DFT results

[DFT (r2SCAN)] CdZnHgBeS4 in Cm: volume = 20.9 Å3/atom
[DFT (PBEsol)] CdHg5S5Se in P3m1: volume = 26.0 Å3/atom